We ran rSCAN on CsAg2Br3 (space group Cmcm) and found that its mean electron effective mass is 0.35 m_e.
When tetragonal Mo₂Al₃ (space group I4/mmm) (at 6 GPa) is calculated with PBEsol, the volume is 14.6 Å³/atom.